Calculated properties

Calculations on MgCd3Cl8 (R-3m) with r2SCAN+rVV10 yield a ρ of 3.71 g/cm3.
Calculations on NaInSe2 (No. 166) with DFT-r2SCAN yield a formation energy per atom of -1.01 eV atom⁻¹.